Crystal  Space group  Theory  Bulk elastic modulus [GPa]  lab value
Zr4N5  C2/m  r²SCAN  164  -
TmTcN$_2$  Pnma, no. 62  r²SCAN  246  -
LiY$_2$CuSe$_4$  P2/m, no. 10  r²SCAN  50  -
MgAl2Te4  R-3m  r2SCAN+rVV10  29  -
IrAg71Al8  P4/m  r²SCAN  107  -
Bi$_{24}$Cu$_7$FeO$_{48}$  C2, no. 5  r2SCAN+U  41  -
Co$_7$Si$_{18}$  R$\bar{3}$m, no. 166  r²SCAN  164  -
LiInS$_2$  I4$_1$/amd, no. 141  r²SCAN  53  -
Y$_4$Rh$_3$Pt$_9$  R$\bar{3}$m, no. 166  r²SCAN  189  -
WOTe7Cl5  Pcca  r2SCAN+rVV10  25  -
Ba$_2$Pt  Pnma, no. 62  r²SCAN  19  -
NaLi2Al3Sb2Te2Br2  Pmc21  r2SCAN+rVV10  31  -
MgNiO$_3$  R3c, no. 161  r2SCAN+U  198  -
wurtzite GaAs  -  r2SCAN+rVV10  75  GaAs (zincblende, F-43m): bulk modulus = 77 GPa
LiY6Al3Se14  P3  r²SCAN  54  -
Rb$_2$K$_3$Re$_5$O$_{20}$  I$\bar{4}$, no. 82  r²SCAN  24  -
KPt2Sn  Pmmn  r²SCAN  35  -
Cs4PdTe2Cl2  Cmmm  r2SCAN+rVV10  22  -
CoNiPt2  P4/mmm  r²SCAN  226  -
Ni18ZnGa11Al6  Pm  r²SCAN  176  -
Ti$_2$C  P$\bar{3}$m1, no. 164  r²SCAN  144  -
La$_3$AlC$_3$  Pmma, no. 51  r2SCAN+rVV10  66  -
HfTaN  P4/nmm, no. 129  r²SCAN  236  -
Mn2Sc3AlO8  P4332  r2SCAN+U  166  -